DFT results

We ran PBEsol on Rb3TaS4 (space group I-43m) and found that its mh* (harmonic average over directions) is 1.524 m_0.